First-principles data

We ran r2SCAN on CdSnZn2O4 (Pmm2) and found that its ΔH_f is -1.16 eV per atom.
We ran r2SCAN+SOC on HfMn2As2 (I4/mmm) and found that its density of states N(E) averaged over approximately E_F ± 0.2 eV is 0.743 states/eV per atom.
When Cd5SnS5Se (Cm) is calculated with PET-OMat-S+D3(BJ) (machine-learned potential), the lowest optical-branch frequency at the BZ center (negative for an imaginary mode) is 32.24 cm⁻¹.
We ran MS1 on TiPd2Ag4 (C2/m) (pressurized to 5 GPa) and found that its density of states N(E) averaged over approximately E_F ± 0.2 eV is 0.439 states/eV per atom.